DFT results

Task: estimate the DFT (r2SCAN) result for KTaS3 in R3m (at 6 GPa).
Answer: volume 21.6 Å³/atom

Task: estimate the DFT-PBE result for W5GeSi9 in #42 (-3% (001) biaxial strain, out-of-plane dimension fixed).
Answer: mean distance to the nearest neighbour 2.568 Å, shortest distance from Si to its first shell of neighbours 2.556 Å and longest distance from Si to its first shell of neighbours 2.663 Å

Q: What does DFT (r2SCAN) give for AgCu2Sn in #187?
A: The volume is 17.8 Å³/atom.

Task: estimate the PW91 result for In2AlNSb2 in #8.
Answer: density of states within about 0.2 eV of the Fermi level 0.128 states/eV per atom

Task: estimate the DFT-PBEsol result for Ge2SeTe in #123.
Answer: formation energy -0.14 eV/atom

Q: What does DFT-PBE give for PdPBr in P212121 (-1% biaxial strain in the (100) plane)?
A: The calculated band gap is 0.15 eV.

Q: What does optB88-vdW give for Ba3RhNbO7 in I4mm?
A: The volume is 15.2 Å³/atom.

Task: estimate the DFT (r2SCAN) result for In7P2As5 in #160.
Answer: formation energy -0.38 eV/atom